| Compound | Space group | Theory | Calculated E_onset − E_g [eV] | Direct-transition absorption onset at α = 10 × 10⁴ cm⁻¹ [eV] | Coefficient of direct absorption for 589 nm light [per μm] | Ideal PCE at 0.5 μm absorber thickness (direct transitions only) [%] |
|---|---|---|---|---|---|---|
| Ca2 Mo1 O6 Sc1 | P2_1/c | r2SCAN+U shifted to the HSE06 gap | 0.62 | 1.98 | 15 | 11.5 |
| Br2 Cs2 I4 Sn1 | C2/m | r2SCAN+rVV10 shifted to the HSE06 gap | 0.58 | 4.84 | 5.1 | 16.7 |